Simulation summary

MoPtSe2Te2 (No. 8) by PET-OMat-S (machine-learned potential) (remark: doubtful: it includes the strain energy of another functional's geometry) => formation energy -0.26 eV/atom
Sn6S5 (C2/m), -1.6% uniaxial strain along [001] by DFT-PBEsol => volume 23.5 Å³/atom
InAlS3 (No. 194), (10-10) in-plane biaxial strain of +1% by DFT-PBEsol => lattice constant c 15.36 Å, density 3.837 g/cm³, mean distance to the nearest neighbour 2.421 Å, shortest distance from S to its first shell of neighbours 2.266 Å, longest distance from S to its first shell of neighbours 2.664 Å, strain normal to the (10-10) plane -1.075 %
Cs2TiWN4 (No. 82) by r2SCAN+SOC => formation energy -1.00 eV/atom
Sr2UCoO6 (No. 225) by DFT-HSE06 => volume 13.7 Å³/atom
LuRu2GeSi (No. 107) by SevenNet-0 (machine-learned potential) (remark: without LO-TO splitting) => highest zone-center phonon frequency 334 cm-1
Bi3O (P63/mcm) by DFT-HSE06 => formation energy -0.05 eV/atom
Al3Mo13 (Amm2) by MACE-MPA-0 (machine-learned potential) => bulk modulus 257 GPa